Computed values

- Ti2NbVCr2N6 [P-3m1], 2 + 2 superlattice: DFT-LDA net spin moment 0.30 μB per atom
- PbBr2, nanosheet, bilayer, parallel stacking, Br over Pb: HSE06@PBE theoretical minimum direct band gap 3.603 eV
- Na2SiO3 [Cmc21]: MACE-MPA-0 (machine-learned potential) formation enthalpy -2.49 eV atom⁻¹ [experiment: formation enthalpy = -1554.9 kJ/mol, or -2.6859 eV/atom (298 K)]
- BaPBr [Cc]: DFT (PBEsol) (remark: doubtful: the gap is so narrow that the bands may be inverted) hole effective mass (harmonic mean over directions) 1.071 m₀
- ordered TaAs0.5P0.5 [Imm2]: DFT (PBEsol) density ρ 11.94 g/cm^3, average nearest-neighbour interatomic distance 2.537 angstrom, a 3.350 angstrom, lattice parameter b 3.391 angstrom, c 11.45 angstrom, mean Ta–neighbor distance (6 nearest neighbors) 2.561 angstrom
- SnHfO4 [P21/c]: r2SCAN meta-GGA mean Hf–neighbor distance (6 nearest neighbors) 2.080 angstrom
- BiIn2SbSe4 [C2/m]: PET-OMat-S (machine-learned potential) formation enthalpy -0.35 eV atom⁻¹
- GaIn2AlN4 [Pm], m/n superlattice, m = 2, n = 2: DFT (PBE) hole effective mass (harmonic mean over directions) 0.282 m₀
- GeBrI, nanosheet, 180°-twisted bilayer, I-on-Br stacking: HSE06 hybrid DFT (remark: doubtful) E_vac − E_VBM 6.89 eV
- HgZnSTe [P3m1]: PET-OMat-S (machine-learned potential) formation enthalpy -0.34 eV atom⁻¹
- AlTlSeTe [R3m]: DFT-LDA V/N 29.2 Å³ per atom
- Bi2AuAgBa2 [P-3m1], m/n superlattice, m = 2, n = 2: RPBE V/N 35.4 Å³ per atom